Task: estimate the PBE0-D3(BJ)/SMD//B3LYP-D4 with no outer waters and a literature proton hydration energy result for the aqueous equilibrium [Ni(H3SiO4)(H2O)5]⁺ ⇌ [Ni(H3SiO4)(OH)(H2O)4] + H⁺ (ligand, in any protonation state: silicate) (remark: the same calculation in ωB97M-V/SMD missed its lab check; the method's mean absolute error on like measurements is 4.1 log units).
Answer: pKa at 25 °C 11.6